{"compound": "geminal-silanol-terminated α-quartz SiO2(0001) (9.7 OH nm⁻²)", "system": "etch step (*O)SiF3 + HCl(g) + NH3(g) → *OH + NH3(g) + SiClF3(g) (HCl breaking the last Si-O back bond, with NH3 as the proton's relay; once the site has reacted with 1 HF), 1.44 nm² slab model", "method": "rev-vdW-DF2//r2SCAN+rVV10", "remark": "not checked against measurements; a proton is already shared or passed in the adsorbed state", "energy change on co-adsorbing the two unreacted molecules (negative means bound) [eV]": -1.39}